At the r²SCAN+rVV10 level, the etch step F2(g) → F (on a further Si) + F (on its neighbour Si and the site's own Si), with the surface's Si-Si (the named bond) parted (the first reaction of F2 near the Si-Si back bond of (*Si)2(*SiF)SiF) on Si(100) 2×1 with both atoms of every dimer bearing one F (surface area of 1.18 nm² per cell) (remark: this method missed its lab check on barriers; another bond may react more easily; no saddle was found) shows an activation barrier (from the start of the path) of 0.00 eV.

At the RPBE//r²SCAN+rVV10 level, the etch step (*O)4Si + HF(g) → (*O)3SiF + *OH (HF breaking the Si-O back bond) on bare α-quartz SiO2(0001), closed by siloxane bridges (1.44 nm² cell) (remark: r2SCAN+rVV10 missed its lab check on barriers; a higher saddle may lie on the way) shows an activation barrier (from the adsorbed state) of 2.30 eV, a transition-state energy (relative to the separated reactants) of 2.26 eV and a reverse barrier (from an intermediate) of 0.55 eV.